First-principles data

Calculations on HCHO on fluorinated α-Al2O3(0001) with 15.3 bridging F/nm² (coverage 0.73 per nm², intact) with r2SCAN+rVV10 yield a net Bader charge on the adsorbate of 0.01 e and a vacuum level shift on adsorption of -0.27 eV.
Calculations on Mo/N-terminated β-Mo2N(001) with adsorbed Mo(HCl)(NH2)Cl4 with rev-vdW-DF2 (remark: some starts fell apart, so it may be short-lived) yield a net Bader charge on the adsorbate of -1.28 e, a work function change on adsorption (one adsorbate per 1.08 nm²) of 0.10 eV and a highest harmonic wavenumber of the adsorbate of 3438 cm-1.
With r2SCAN+rVV10, we obtain for O2 adsorbed on α-cristobalite SiO2(101) with 4.9 F per nm² (coverage 0.61 per nm², intact) a net Bader charge on the adsorbate of 0.00 e, a vacuum level shift on adsorption of -0.03 eV and a magnitude of the adsorbate's Hirshfeld spin moment of 1.98 μB.
With r2SCAN+rVV10, we obtain for RuCp2 adsorbed on bare TiN(100) (coverage 0.86 per nm², intact) a net Bader charge on the adsorbate of -0.04 e and a work function change on adsorption of -0.37 eV.
Calculations on MoHCp(CO)2 adsorbed on Mo(110) with rev-vdW-DF2 (remark: some starts fell apart, so it may be short-lived) yield a net Bader charge on the adsorbate of -2.16 e, a work function change on adsorption (one adsorbate per 1.75 nm²) of -0.52 eV and a highest harmonic wavenumber of the adsorbate of 3160 cm-1.
Calculations on SOCl2 on β-Si3N4(0001) with surface coverages of 6.0 NH2/nm² and 6.0 NH/nm² (coverage 0.67 per nm², intact) with r2SCAN+rVV10 yield a net Bader charge on the adsorbate of -0.13 e and a vacuum level shift on adsorption of 0.65 eV.
With rev-vdW-DF2, we obtain for CHCHCHCCH(ads) on RuAl(100) with Al termination a net Bader charge on the adsorbate of -3.08 e, a work function change on adsorption (one adsorbate per 1.07 nm²) of 0.34 eV and a highest harmonic wavenumber of the adsorbate of 2983 cm-1.
With rev-vdW-DF2, we obtain for atomic O adsorbed on Si-terminated tetragonal MoSi2(112) precovered with 7.3 O per nm² (1.24 nm² cell) (remark: the surface itself rearranges; the layer rearranges into a lower form than its reference; the layer has a lower arrangement that the search missed; may include a further rebuilding of the surface) a net Bader charge on the adsorbate of -1.64 e, a work function change on adsorption of 0.13 eV and a highest harmonic wavenumber of the adsorbate of 624 cm-1.
With rev-vdW-DF2, we obtain for Rh(CF3C(O)CC(CF3)O)(CO)2 on Rh(111) a net Bader charge on the adsorbate of -1.09 e, a work function change on adsorption (one adsorbate per 1.57 nm²) of 0.55 eV and a highest harmonic wavenumber of the adsorbate of 1835 cm-1.
Calculations on adsorbed CH3N(CH)CH2CN(CH3)CH3 on Ni(111) with rev-vdW-DF2 yield a net Bader charge on the adsorbate of -0.53 e, a work function change on adsorption (one adsorbate per 0.85 nm²) of -1.80 eV and a highest harmonic wavenumber of the adsorbate of 3014 cm-1.
With rev-vdW-DF2, we obtain for CF3CO adsorbed on Ru(0001) a net Bader charge on the adsorbate of -0.76 e, a work function change on adsorption (one adsorbate per 1.02 nm²) of 0.35 eV and a highest harmonic wavenumber of the adsorbate of 1162 cm-1.
With r2SCAN+rVV10, we obtain for imidazole adsorbed on Si(100)-(2×1), with one Cl on each dimer atom (coverage 0.85 per nm², intact) (remark: a bond of the surface opens) a net Bader charge on the adsorbate of 0.02 e and a vacuum level shift on adsorption of -1.42 eV.
Calculations on SiI4-adsorbed hydroxylated anatase TiO2 (001) surface, 4.7 terminal OH groups/nm² (coverage 0.78 per nm², intact) with r2SCAN+rVV10 (remark: the real surface's reconstruction is left out) yield a net Bader charge on the adsorbate of 0.08 e and a vacuum level shift on adsorption of -0.16 eV.
With rev-vdW-DF2, we obtain for TiHCl3 adsorbed on an aluminum-terminated γ-TiAl(110) slab a net Bader charge on the adsorbate of -1.74 e, a work function change on adsorption (one adsorbate per 1.37 nm²) of 0.39 eV and a highest harmonic wavenumber of the adsorbate of 1333 cm-1.
Calculations on Si(CH3)2(CHCH2)* on Al-terminated θ-CuAl2(001) with rev-vdW-DF2 yield a net Bader charge on the adsorbate of -1.81 e, a work function change on adsorption (one adsorbate per 1.46 nm²) of -0.05 eV and a highest harmonic wavenumber of the adsorbate of 3015 cm-1.
Calculations on NH3 adsorbed on 4H-SiC(000-1), with one H on each top C atom (coverage 1.02 per nm², intact) with r2SCAN+rVV10 yield a net Bader charge on the adsorbate of 0.00 e and a vacuum level shift on adsorption of 0.03 eV.
With rev-vdW-DF2, we obtain for Al(CH3)Cp adsorbed on Al/Co-terminated CoAl(110) a net Bader charge on the adsorbate of -0.31 e, a work function change on adsorption (one adsorbate per 0.91 nm²) of -0.73 eV and a highest harmonic wavenumber of the adsorbate of 3045 cm-1.
With rev-vdW-DF2, we obtain for Ti(CH3)Cl2(ads) on Si-terminated TiSi2(111), C54 phase (remark: a pose that displaces a surface atom is lower) a net Bader charge on the adsorbate of -0.44 e, a work function change on adsorption (one adsorbate per 1.36 nm²) of 0.22 eV and a highest harmonic wavenumber of the adsorbate of 2979 cm-1.
With r2SCAN+rVV10, we obtain for AlMeCl2 adsorbed on Ir(111), with a quarter layer of O in fcc hollows (2×2) (coverage 0.98 per nm², intact) (remark: at best metastable, as a reacted form is lower in r2SCAN+rVV10) a net Bader charge on the adsorbate of 0.27 e and a work function change on adsorption of 0.13 eV.
Calculations on the B2H6 adsorption complex on clean Cu(111) (coverage 1.14 per nm², intact) with r2SCAN+rVV10 yield a net Bader charge on the adsorbate of -0.02 e and a work function change on adsorption of -0.44 eV.
Calculations on COOH/RhSi(011) (MnP-type, Si-terminated, axes b < a < c) with rev-vdW-DF2 yield a net Bader charge on the adsorbate of -0.56 e, a work function change on adsorption (one adsorbate per 1.58 nm²) of 0.04 eV and a highest harmonic wavenumber of the adsorbate of 3509 cm-1.
With r2SCAN+rVV10, we obtain for the TiI4 adsorption complex on clean W(110) (coverage 0.88 per nm², intact) (remark: partly dissociated, with a bond stretched by over 18%; at best metastable, as a reacted form is lower in r2SCAN+rVV10) a net Bader charge on the adsorbate of -0.82 e and a work function change on adsorption of -1.03 eV.
With r2SCAN+rVV10, we obtain for atomic O adsorbed on fluorinated bixbyite Y2O3(111), with 3.1 bridging F per nm² (coverage 0.52 per nm²) a net Bader charge on the adsorbate of -0.73 e, a vacuum level shift on adsorption of 0.06 eV and a magnitude of the adsorbate's Hirshfeld spin moment of 0.00 μB.
Calculations on H2O adsorbed on amorphous InGaZnO4 with 6.9 OH per nm² (coverage 0.86 per nm², intact) with r2SCAN+rVV10 (remark: one small patch, and a learned potential made the glass; the surface is metastable, as it has a lower form) yield a net Bader charge on the adsorbate of 0.00 e and a vacuum level shift on adsorption of -0.13 eV.
Calculations on XeF2 adsorbed on fluorinated wurtzite ZnO(10-10), with 11.9 F per nm² (coverage 0.75 per nm², intact) with r2SCAN+rVV10 (remark: the surface is metastable, as it has a lower form; at best metastable, as a reacted form is lower in r2SCAN+rVV10) yield a net Bader charge on the adsorbate of 0.03 e and a vacuum level shift on adsorption of -0.42 eV.
With rev-vdW-DF2, we obtain for cyclo[C(CH)CCHCHCH] on the Si termination of IrSi(011) (axis setting b < a < c) a net Bader charge on the adsorbate of -1.44 e, a work function change on adsorption (one adsorbate per 1.57 nm²) of -0.22 eV and a highest harmonic wavenumber of the adsorbate of 3129 cm-1.
With rev-vdW-DF2, we obtain for CH3CH(ads) on NiSi2(111) with Si termination a net Bader charge on the adsorbate of -0.82 e, a work function change on adsorption (one adsorbate per 1.15 nm²) of -0.20 eV and a highest harmonic wavenumber of the adsorbate of 2982 cm-1.
Calculations on O2 adsorbate on a bare m-HfO2(001) slab (coverage 0.95 per nm², intact) with r2SCAN+rVV10 (remark: the surface is metastable, as it has a lower form) yield a net Bader charge on the adsorbate of -0.75 e, a vacuum level shift on adsorption of 0.19 eV and a magnitude of the adsorbate's Hirshfeld spin moment of 0.00 μB.
Calculations on SiMe3Cl adsorbed on Ge(100)-(2×1), with one H on each dimer atom (coverage 0.78 per nm², intact) with r2SCAN+rVV10 yield a net Bader charge on the adsorbate of -0.02 e and a vacuum level shift on adsorption of -0.43 eV.
With r2SCAN+rVV10, we obtain for SF6 on clean AlN(10-10) (coverage 1.08 per nm², intact) (remark: at best metastable, as a reacted form is lower in r2SCAN+rVV10) a net Bader charge on the adsorbate of -0.07 e and a vacuum level shift on adsorption of -0.67 eV.